When Zn in hcp Ru at the symmetric tilt grain boundary with boundary plane (10-13) and rotation axis [1-210] (replacing ruthenium 2.3 Å from the grain-boundary plane, one solute atom for every 0.67 nm²) is calculated with DFT (r2SCAN) (remark: this method missed its lab check), the segregation energy relative to a substitutional site in bulk Ru (negative = favorable segregation) is -0.28 eV.

We ran DFT (r2SCAN) on Cu at the coincidence-site-lattice interface Ru(0001)/β-Si3N4(0001) (solute in place of Ru, 1.1 Å away from the interface plane, areal density one solute per 1.58 nm², 25:3 cell matching, rotation angle 30°, Si3N4 in-plane strains of 2.6% and 2.6%) (remark: not checked against measurements; an idealized interface, with no sites tried inside the Si3N4) and found that its segregation energy relative to a substitutional site in bulk Ru (negative = favorable segregation) is -0.47 eV.

When interfacial W in the Ru(0001)/N-TiN(111) coincidence interface (N-terminated TiN) (solute in place of Ru, 3.0 Å away from the interface plane, areal density one solute per 1.01 nm², 16:13 cell matching, rotation angle 13.9°, TiN in-plane strains of 0.3% and 0.3%) is calculated with DFT (r2SCAN) (remark: not checked against measurements; an idealized interface, with no sites tried inside the TiN), the segregation energy relative to a substitutional site in bulk Ru (negative = favorable segregation) is -0.37 eV.